Computed values

At the DFT-r2SCAN level, scheelite-type YVO<sub>4</sub> (I4<sub>1</sub>/a) shows a relative energy vs. the I41/amd polymorph of 23.49 meV per atom.